Simulation summary

MgCdPb2As4 (I-4, No. 82) by HSE => formation enthalpy -0.14 eV/atom
Cr2Tl (I4/mmm) by GAM => cell volume per atom 15.2 Å^3/atom
TaVNi6 (Cmmm, No. 65), +2% [100] uniaxial strain by PET-OMAD-S (machine-learned potential) => wavenumber of the lowest-lying optical phonon at the Brillouin zone centre (negative if imaginary) 114.7 1/cm
yttrium sulfide fluoride (P6_3mc, No. 186) by PBEsol+D3(BJ) => total (electronic + ionic) dielectric constant 11.4
MgMnNi4Au2N2 (I4/mmm, No. 139), under biaxial strain of -3% in the (100) plane, other dimensions fixed by MACE-MPA-0 (machine-learned potential) (remark: not the ground state) => strain energy 24.98 meV/atom, half-trace of the in-plane stress tensor (compression negative) -12.14 GPa
Sc2AlN3 (Immm, No. 71), -0.5% [001] uniaxial strain by MS2 => calculated band gap Eg 0.82 eV
TaPd2Ni (P4/mmm, No. 123), (001)-plane biaxial strain: -2.4% by LDA => density of states within about 0.2 eV of the Fermi energy 1.671 states/eV per atom, Fermi velocity averaged over the Fermi surface 1.846 10⁵ m/s, largest local magnetic moment (spin contribution) 0.000 μ_B, strain energy 19.03 meV/atom, half-trace of the in-plane stress tensor (compression negative) -9.625 GPa
Mg2BrI3 (Pm, No. 6), +1.5% [010] uniaxial strain by DD-r2SCANH => calculated band gap Eg 5.77 eV
Li2TeF6 (P-31m, No. 162) by GGA-PBEsol => total (electronic + ionic) dielectric constant 22.3
TaPt2SeS4Te (Cm, No. 8) by rVV10 => cell volume per atom 21.9 Å^3/atom
In3Al2AsSb4 (R3m, No. 160) by GGA-PBEsol => C44 21.36 GPa, Voigt-Reuss-Hill Poisson ratio ν_VRH 0.288, hardness (Vickers, empirical estimate) 3.632 GPa, longitudinal sound velocity vl (polycrystalline) 3.969 km/s, polycrystalline shear wave velocity 2.164 km/s, Debye characteristic temperature from elastic data 228.6 K
HfAs (R3m) by LAK => cell volume per atom 20.2 Å^3/atom
HfPd4Au (F-43m, No. 216) by r²SCAN => density of states within about 0.2 eV of the Fermi energy 0.400 states/eV per atom, isotropically averaged Drude plasma energy 4.097 eV, (ρλ)_avg over directions 15.02 10⁻¹⁶ Ω m²
TiHfMoSi6 (P2, No. 3) by r²SCAN => density 6.295 g/cm^3, ⟨dNN⟩ 2.550 angstrom, lattice constant a 4.747 angstrom, cell length b 6.570 angstrom, length of lattice vector c 4.764 angstrom, interaxial angle β in the conventional cell 119.4 deg
Hf6CNO (P312), -4.5% uniaxial strain along [1-100], other dimensions held by HSE => density of states within about 0.2 eV of the Fermi energy 0.468 states/eV per atom, strain energy 35.45 meV/atom, uniaxial stress σ (positive in tension) -16.82 GPa
barium antimonate (Pbam, No. 55) by GGA-PBEsol (remark: without LO-TO splitting) => highest Γ-point phonon frequency 727 1/cm